First-principles data

We ran HSE06 on r2SCAN+rVV10 geometries on Zn-Si co-doped wurtzite GaN with 16.7% Zn and 16.7% Si on the cation sites (zero external stress, single Ga32Zn8Si8N48 SQS cell, lowest-lying free (unconstrained) switching path found, 48-f.u. cell) and found that its computed band gap (at the transition state) is 2.67 eV.

When wurtzite AlN in which Be replaces 6.25% of the cations and 2.08% of the N sites are left vacant for charge compensation (zero external stress, random alloy modelled by one Al45Be3N47 SQS) is calculated with HSE06 on r2SCAN+rVV10 geometries (remark: this method missed its lab check), the computed band gap (counting any defect levels) is 3.02 eV.

When h-BN-like Al0.75Sc0.25N with 16.7% Y substitution on the cation sublattice, layers constrained to be planar (in-plane lattice fixed to that of wurtzite (0001) at 0% biaxial strain, one Al28Sc12Y8N48 special quasirandom structure) is calculated with HSE06 on r2SCAN+rVV10 geometries (remark: this method missed its lab check), the computed band gap (counting any defect levels) is 2.36 eV.

When a bilayer of α-In2Se3-type Ga2S3 (fourfold side down) in AbBcA BcCaB stacking (stacking sequence read from the bottom up, capital letters denote anions) is calculated with HSE06 on r2SCAN+rVV10 geometries (remark: not checked against measurements), the computed band gap is 1.12 eV.

We ran HSE on tetragonal (P42/nmc) ZrO2 with Cr on 12.5% of the cation sites and compensating vacancies on 3.12% of the O sites (stress-free, one quasi-random Zr28Cr4O62 cell) (remark: not checked against measurements; the tetragonal cell is distorted, and is tetragonal only on average) and found that its computed band gap (counting any defect levels) is 3.56 eV.

When wurtzite Al0.83Sc0.17N with 16.7% In on the cation sublattice (zero external stress, random alloy modelled by one Al32Sc8In8N48 SQS) is calculated with HSE06 on r2SCAN+rVV10 geometries (remark: this method missed its lab check), the computed band gap (counting any defect levels) is 3.97 eV.

When a rutile TiO2 supercell (8 formula units) with 1 Y and 1 P substituting for Ti atoms (space group P1, fully optimized lattice, most stable atomic arrangement found) is calculated with HSE06 on r2SCAN+rVV10 geometries (remark: not checked against measurements), the computed band gap is 3.92 eV.

When a rutile TiO2 supercell (8 formula units) with 1 Al and 1 Ta substituting for Ti atoms (most stable candidate in the search, (101) layer of P1 symmetry locked in plane to the MoO2 lattice) is calculated with HSE06 on r2SCAN+rVV10 geometries (remark: not checked against measurements; for one orientation of the dopants), the computed band gap is 3.74 eV.

When rutile-type TiO2 ((001)-oriented film under -3% biaxial strain, space group P42/mnm) is calculated with DD-PBE0 on r2SCAN+rVV10 geometries (remark: not checked against measurements), the computed band gap is 3.05 eV.

We ran HSE06 on r2SCAN+rVV10 geometries on wurtzite AlN with 8.33% In on the cation sublattice ((0001) film biaxially strained by 0%, one Al44In4N48 SQS, P reversal in 48 f.u., lowest path found, path unconstrained) and found that its computed band gap (at the transition state) is 4.49 eV.

When Y-doped antipolar orthorhombic Pbca ZrO2 with 12.5% Y on the cation sites and 3.12% charge-compensating O vacancies on the O sites (zero external stress, random alloy modelled by one Zr28Y4O62 SQS) is calculated with r²SCAN (remark: not checked against measurements), the computed band gap (counting any defect levels) is 4.15 eV.

We ran DFT-LDA on t-HfO2 (space group P42/nmc) co-doped with 6.25% Y and 6.25% Gd on cation sites plus 3.12% compensating V_O per O site (zero external stress, random alloy modelled by one Hf28Y2Gd2O62 SQS) (remark: not checked against measurements; the tetragonal cell is distorted, and is tetragonal only on average; 4f levels left out) and found that its computed band gap (counting any defect levels) is 4.32 eV.